DFT results

1. amorphous Ge10Si5S85: r²SCAN+rVV10 (remark: a learned potential made the glass) dens. 2.174 g/cm3, elastic modulus 11.0 GPa, mean coordination number 2.30, mean bond length 2.136 Å, formation energy -0.131 eV atom⁻¹
2. Ge₀.₄Te₀.₃₉Se₀.₂₁ glass: DFT (r2SCAN) (remark: a learned potential made the glass) static dielectric constant 21.0
3. Si₀.₄₅Al₀.₄₂Hf₀.₁₃O₁.₇₉ glass: r²SCAN+rVV10 (remark: a learned potential made the glass) dens. 3.546 g/cm3, elastic modulus 97.9 GPa, avg. CN of cations 4.45, mean bond length 1.786 Å, formation energy -3.13 eV atom⁻¹
4. Sb₀.₄₉Se₀.₁S₀.₄₁ glass: r²SCAN with HSE06's shift (remark: a learned potential made the glass) n(1550 nm) 3.449
5. La₀.₅₉Al₀.₃₂Si₀.₀₉O₁.₅₄₅ glass: DFT (r2SCAN) (remark: a learned potential made the glass) formation energy -3.451 eV atom⁻¹
6. amorphous Sn45Zn40W15 oxide: r²SCAN+rVV10 (remark: a learned potential made the glass) dens. 6.466 g/cm3, elastic modulus 103 GPa, avg. CN of cations 5.22, mean bond length 2.010 Å, formation energy -1.81 eV atom⁻¹
7. C-H-Si glass (31 at.% H and 19 at.% Si, balance C, 1.668 g/cc): r²SCAN+rVV10 (remark: a learned potential made the glass) elastic modulus 67.2 GPa, mean bond length 1.749 Å, formation energy 0.231 eV atom⁻¹, hydrostatic pressure P -0.91 GPa
8. Sn₀.₇₉Al₀.₁₆W₀.₀₅O₁.₉₇ glass: DFT (r2SCAN) (remark: a learned potential made the glass) static dielectric constant 14.6
9. Hf₀.₇Al₀.₂₂Zr₀.₀₈O₁.₈₉ glass: r²SCAN with HSE06's shift (remark: a learned potential made the glass) computed Tauc gap energy ET 5.50 eV, n(633 nm) 2.034
10. glassy Fe₀.₆₃W₀.₀₈B₀.₂₉: DFT (r2SCAN) (remark: a learned potential made the glass) dens. 8.597 g/cm3, mean coordination number 12.0, mean bond length 2.442 Å, formation energy 0.0397 eV atom⁻¹
11. silicon oxynitride glass (N/(N+O) = 0.18): r²SCAN+rVV10 (remark: a learned potential made the glass) dens. 2.419 g/cm3, elastic modulus 97.5 GPa, avg. CN of cations 3.98, mean bond length 1.648 Å, formation energy -2.54 eV atom⁻¹
12. Hf₀.₅₈Sc₀.₄₂O₁.₇₉ glass: DFT (r2SCAN) (remark: a learned potential made the glass) static dielectric constant 19.2